Calculated properties

Q: What does RPBE//rev-vdW-DF2 give for the dissociation of adsorbed Al(C₂H₅)F into adsorbed Al(C₂H₅) and F on the Al/Ir-terminated IrAl(110) surface?
A: The E_TS − E_IS, with the adsorbed reactant as initial state is 0.78 eV.